Within HSE06, Be on Ga's site next to P on N's site in wurtzite GaN in P63mc (charge 0, spin 1/2, about Cs symmetry) is found to have a total beryllium spin population of 0.07 electrons, a total gallium spin population of 0.05 electrons, a total nitrogen spin population of 0.40 electrons and a total phosphorus spin population of 0.48 electrons.